Calculated properties

At the PBE+rVV10L level, a N atom occupying a C lattice site (N$_{\mathrm{C}}$) in 211 MAX phase V$_2$AlC (1 out of 8) shows an electronic DOS in a window of about ±0.4 eV centered on the Fermi energy of 0.566 states/eV per atom.

At the DFT-PBE level, ordered NbWS$_{0.5}$Se$_{3.5}$ (space group No. 156) shows an electronic DOS in a window of about ±0.4 eV centered on the Fermi energy of 0.388 states/eV per atom.

According to DFT-PBE, Au$_3$AgIn (space group No. 156) has an electronic DOS in a window of about ±0.4 eV centered on the Fermi energy of 0.380 states/eV per atom.

At the DFT-PBEsol level, Mg4AlIn3 (space group R-3m) shows an electronic DOS in a window of about ±0.4 eV centered on the Fermi energy of 0.396 states/eV per atom, a maximum zone-centre phonon frequency ω$_{max}$ of the modelled cell of 259.0 cm^-1 and an energy of mixing ΔE$_{mix}$ (reference states: MgAl and MgIn, both in space group R-3m) of 17.08 meV/atom.

According to DFT-PBEsol, Mg4AlInB12 (space group Immm) has an electronic DOS in a window of about ±0.4 eV centered on the Fermi energy of 0.167 states/eV per atom and an energy of mixing ΔE$_{mix}$ (reference states: Mg$_2$AlB$_6$ and Mg$_2$InB$_6$, both in space group P6/mmm) of 25.84 meV/atom.

At the DFT-PBEsol level, a neutral missing Ti atom (V$_{\mathrm{Ti}}$) in HfZrTiN$_3$ (space group No. 107) (cell size N$_{atoms}$ = 30) shows an electronic DOS in a window of about ±0.4 eV centered on the Fermi energy of 0.276 states/eV per atom.

According to DFT (r2SCAN), InCu$_3$O$_2$ (space group No. 166) has an electronic DOS in a window of about ±0.4 eV centered on the Fermi energy of 0.080 states/eV per atom.

According to r2SCAN+rVV10, SnMoS$_4$ (space group No. 11) has an electronic DOS in a window of about ±0.4 eV centered on the Fermi energy of 0.213 states/eV per atom.

According to DFT-PBEsol, a neutral Hf-on-Ta antisite defect (Hf$_{\mathrm{Ta}}$) in HfTaC$_2$ (space group No. 123) (cell size N$_{atoms}$ = 32) has an electronic DOS in a window of about ±0.4 eV centered on the Fermi energy of 0.228 states/eV per atom.

According to DFT-PBEsol, an In atom occupying an Au lattice site (In$_{\mathrm{Au}}$) in Au$_2$CuSn$_3$ (space group No. 167) (doped with 12.5% indium) has an electronic DOS in a window of about ±0.4 eV centered on the Fermi energy of 0.363 states/eV per atom.

At the DFT-PBEsol level, γ-Co$_2$SiO$_4$ shows an electronic DOS in a window of about ±0.4 eV centered on the Fermi energy of 0.569 states/eV per atom, a spin polarisation of the electronic states near the Fermi level of -97.01 % and a largest atomic spin magnetic moment of 2.576 μB. In the lab, Co2SiO4 (olivine, Pnma) shows an ordered moment of 3.3 μB (for Co, neutron diffraction).

According to WC, Nb3In (space group Pm-3n) has an electronic DOS in a window of about ±0.4 eV centered on the Fermi energy of 1.352 states/eV per atom.

According to DFT (r2SCAN), a neutral C-on-Si antisite defect (C$_{\mathrm{Si}}$) (site 3 of 3) in Ge$_2$Si$_3$C$_3$Sn$_2$ (space group No. 156) (cell size N$_{atoms}$ = 30) has an electronic DOS in a window of about ±0.4 eV centered on the Fermi energy of 0.062 states/eV per atom.

At the DFT-PBEsol level, As substituting for Cd in Pt3Cd (space group Pm-3m) (1 in 8) shows an electronic DOS in a window of about ±0.4 eV centered on the Fermi energy of 0.763 states/eV per atom.

At the SCAN level, Bi substituting for Os in RbOs2O6 (space group I41/amd) (1 in 8) (remark: doubtful: the average over energy may be far from the value at the Fermi level itself, and can even change the other way) shows an electronic DOS in a window of about ±0.4 eV centered on the Fermi energy of 0.564 states/eV per atom.

According to DFT-PBE, a neutral missing Ca atom (V$_{\mathrm{Ca}}$) in CaAg (space group No. 63) (cell size N$_{atoms}$ = 24) has an electronic DOS in a window of about ±0.4 eV centered on the Fermi energy of 0.531 states/eV per atom.